Calculated properties

According to HSE06 ΔSCF on r2SCAN+rVV10 geometries, a surface O atom (bonded to 2 Hf, and to Hf of the adsorbate; 0.5 Å below the adsorbate-free surface's top heavy atom; one of 3 alike) beside the adsorbed product of the step O-H* + O-HfCl3* → (O)2HfCl2* + HCl (earlier: HfCl4 binds at O-H and loses Cl as HCl) on hydroxyl-covered monoclinic HfO₂(001) with a bridging OH density of 7.6 × 10¹⁴ cm⁻² (at a coverage of 0.95/nm²) (remark: its lab check passed, but had no case like this; the product may have lower forms) has a core-level O 1s binding energy (from the vacuum level of the adsorbate-free surface, calibrated to one measured line) of 535.58 eV and a core-level O 1s binding-energy shift (relative to the substrate's own line) of 0.27 eV.
According to r2SCAN ΔSCF on r2SCAN+rVV10 geometries, a surface O atom (bonded to Zn, and to Hf of the adsorbate; accepting an H bond from O; 0.6 Å above the adsorbate-free surface's top heavy atom) beside intact adsorbed HfCl4 on hydroxylated wurtzite ZnO(0001), with 5.6 bridging OH per nm² (coverage 0.92 per nm²) (remark: its lab check passed, but had no case like this; the slab has an unscreened polarization field; the slab's own field lowers the top's lines by roughly 0.2 eV against the substrate's; a bond of the surface opens) has a core-level O 1s binding energy (from the vacuum level of the adsorbate-free surface, calibrated to one measured line) of 533.37 eV, a core-level O 1s binding-energy shift (relative to the substrate's own line) of 0.09 eV and an initial-state part of the O 1s shift (relative to the substrate's own line) of -0.17 eV.